DFT results

CaZn2GaAl (space group I-4m2)
functional: PBEsol+D3(BJ)
density of states within about 0.2 eV of the Fermi level: 0.334 states/eV per atom